Computed values

When Tl2Cu2SnTe4 (space group Fmm2) is calculated with DFT-r2SCAN (remark: no self-trapped carrier was found), the energy gain upon hole self-trapping is 0.00 eV. When Hg2CdTe3 (space group Cc) is calculated with DFT-HSE06, the calculated energy band gap is 0.47 eV.